- In2CuAgTe4 in I-4: AM05 (remark: doubtful: it includes the strain energy of another functional's geometry) enthalpy of formation -0.18 eV/atom
- SnIrCoMg in F-43m, -1.5% (110) biaxial strain: WC total magnetic moment per atom 0.05 Bohr magnetons per atom
- stibnite diantimony trisulfide in Pnma, +1.5% (100) biaxial strain, out-of-plane dimension fixed: Hartree-Fock theoretical energy band gap 6.81 eV [expt.: unstrained Sb2S3 (Pnma): band gap = 1.62 eV]
- CaS2O5 in C2/c: PBEsol average volume per atom 15.6 Å³/atom
- ZnMgPbSe3 in P3m1: PBEsol electron band mass 0.55 m₀
- CoScBC in Pmc21: BEEF-vdW near-Fermi-level density of states (DOS, window half-width ≈ 0.4 eV) 0.607 states/eV per atom
- C6H12P2O8 in P-1: r2SCAN theoretical minimum vertical band gap 2.482 eV
- Sn5S2Se2Te in R3m, +1.6% (10-10) biaxial strain, out-of-plane dimension fixed: HSE06 theoretical energy band gap 0.34 eV
- PbSi7C2 in Cm: rVV10 near-Fermi-level density of states (DOS, window half-width ≈ 0.2 eV) 0.057 states/eV per atom
- Sn2CuPd2Ni in Immm, cell parameters taken from NiAu2CuSn2: PBEsol near-Fermi-level density of states (DOS, window half-width ≈ 0.2 eV) 0.628 states/eV per atom
- Ti9In2GaN3 in P-3m1: r2SCAN a 5.907 angstrom, unit-cell edge length c 7.138 angstrom, ρ 5.944 g/cm3, avg. NN distance rNN 2.247 angstrom
- InMg2SbO6 in R3: optPBE-vdW enthalpy of formation -2.23 eV/atom